{"formula": "spinel Ni2GeO4", "xc": "PET-OMat-S (machine-learned potential)", "minimum optical phonon frequency ω_min at the Γ point (imaginary modes negative) [cm⁻¹]": 152.3}
{"formula": "Na3Au2Br", "sg": "P4/mmm, No. 123", "xc": "r2SCAN", "calculated energy gap [eV]": 0.00}
{"formula": "TiCoBi", "sg": "F-43m, No. 216", "xc": "LDA", "formation energy [eV/atom]": -0.40}
{"formula": "BaSi2", "sg": "P6/mmm, No. 191", "case": "uniaxial [11-20] strain of -0.5%", "xc": "PBEsol+SOC", "mean density of states in a window of roughly ±0.2 eV centred on EF [states/eV per atom]": 0.601, "average Fermi velocity [10⁵ m/s]": 5.592}
{"formula": "Sr2PBr", "sg": "I41/amd", "xc": "LDA", "bulk modulus B [GPa]": 39}
{"formula": "ordered HgS0.25Se0.25Te0.5", "sg": "R3m, No. 160", "xc": "MACE-MPA-0 (machine-learned potential)", "single-crystal elastic constant C44 [GPa]": 12.54, "polycrystalline Poisson's ratio ν (Hill average)": 0.333, "vL (polycrystal) [km s⁻¹]": 2.802, "polycrystalline shear wave velocity [km s⁻¹]": 1.402, "Debye temperature from elastic wave velocities [K]": 145.9}
{"formula": "MnTiF6", "sg": "Fm-3m, No. 225", "case": "+2% [111] uniaxial strain, lateral dimensions fixed", "xc": "HSE06", "average nearest-neighbor distance ⟨dNN⟩ [Å]": 1.903, "shortest Ti nearest-neighbour distance [Å]": 1.870, "first-shell Ti bond distance (max.) [Å]": 1.870}
{"formula": "ordered ZnS0.625Te0.375", "sg": "P3m1, No. 156", "xc": "r2SCAN", "formation energy [eV/atom]": -0.76}
{"formula": "ordered Ca3In0.5Ga0.5O", "sg": "Fm-3m, No. 225", "xc": "optB88-vdW", "calculated energy gap [eV]": 0.00}
{"formula": "WTiSiGe3", "sg": "Amm2, No. 38", "xc": "PET-OMat-S (machine-learned potential)", "minimum optical phonon frequency ω_min at the Γ point (imaginary modes negative) [cm⁻¹]": 120.2}
{"formula": "La2PdZnAs2O2", "sg": "P-4m2, No. 115", "xc": "LDA", "mean density of states in a window of roughly ±0.2 eV centred on EF [states/eV per atom]": 0.456}
{"formula": "AuAgZnIn", "sg": "F-43m, No. 216", "xc": "PET-OMAD-S (machine-learned potential)", "remark": "without LO-TO splitting", "highest Γ-point phonon frequency [cm⁻¹]": 137}
{"formula": "Mg3Hg2Se5", "sg": "I-4m2", "xc": "M05", "calculated energy gap [eV]": 2.79}
{"formula": "FePd3", "sg": "I4/mmm, No. 139", "xc": "r2SCAN", "net magnetic moment μ [μB per atom]": 1.04, "observed": "FePd3 (Cu3Au type, Pm-3m): saturation moment per atom 1 μB (approximate value)"}
{"formula": "ordered ZnS0.25Se0.25Te0.5", "sg": "R3m, No. 160", "xc": "r2SCAN", "minimum optical phonon frequency ω_min at the Γ point (imaginary modes negative) [cm⁻¹]": 37.54, "κl,avg (300 K) [W/(m K)]": 8.062, "lattice thermal conductivity perpendicular to the c axis at 300 K [W/(m K)]": 8.553, "mean κ_lat of the monoisotopic crystal at T = 300 K [W/(m K)]": 8.317}
{"formula": "Y2NiAuC", "sg": "P4/mmm, No. 123", "xc": "r2SCAN", "mean density of states in a window of roughly ±0.2 eV centred on EF [states/eV per atom]": 0.608, "direction-averaged Drude plasma frequency [eV]": 4.623, "ab-plane unscreened plasma frequency [eV]": 3.973, "Drude plasma frequency for light polarized along c [eV]": 5.704, "⟨ρλ⟩ (orientational average) [10⁻¹⁶ Ω m²]": 11.87, "basal-plane resistivity scaling figure of merit (ρ0λ) [10⁻¹⁶ Ω m²]": 16.49}
{"formula": "BeZnS2", "sg": "R3m, No. 160", "case": "biaxial ε∥ = -1.6%, (0001) plane", "xc": "r2SCAN", "unit cell dimension a [Å]": 3.572, "unit-cell parameter c [Å]": 18.01, "theoretical density [g/cm³]": 3.466, "average nearest-neighbor distance ⟨dNN⟩ [Å]": 2.153, "shortest Zn nearest-neighbour distance [Å]": 2.267, "first-shell Zn bond distance (max.) [Å]": 2.309}
{"formula": "Ba2CdSeO6", "sg": "Fm-3m", "xc": "LDA", "vL (polycrystal) [km s⁻¹]": 5.755, "polycrystalline shear wave velocity [km s⁻¹]": 3.158, "Debye temperature from elastic wave velocities [K]": 445.2}
{"formula": "Ba2H2BrCl3", "sg": "Pm", "xc": "PBEsol", "isotropic shear modulus μ (Hill approximation) [GPa]": 11.45, "Hill-averaged Young's modulus [GPa]": 30.69, "maximum zone-centre vibrational frequency of the computational cell [cm⁻¹]": 4131, "mixing enthalpy with respect to P2/m BaHBr2 and P2/m BaHCl2 [meV/atom]": 7.155, "polycrystalline Poisson's ratio ν (Hill average)": 0.340, "vL (polycrystal) [km s⁻¹]": 3.496}
{"formula": "Zr3MnO", "sg": "Pm-3m, No. 221", "case": "uniaxial [110] strain of -3%", "xc": "r2SCAN+SOC", "calculated energy gap [eV]": 0.00}
{"formula": "Ti2AuNiAl2", "sg": "P-6m2, No. 187", "xc": "PBEsol", "room-temperature resistivity [μΩ cm]": 48.1}
{"formula": "Ir2SbAsSe2", "sg": "P21, No. 4", "xc": "PBEsol", "minimum optical phonon frequency ω_min at the Γ point (imaginary modes negative) [cm⁻¹]": 105.0, "average electronic part of the relative permittivity": 18.00, "long-wavelength index of refraction (isotropic average)": 4.242}
{"formula": "Pd3Cu5", "sg": "Cmmm, No. 65", "case": "uniaxial [001] strain of +0.8%", "xc": "r2SCAN", "remark": "doubtful", "mean density of states in a window of roughly ±0.2 eV centred on EF [states/eV per atom]": 0.376}
{"formula": "Cu3Ir4Ga2", "sg": "P-3m1, No. 164", "xc": "PBEsol", "bulk modulus B [GPa]": 245}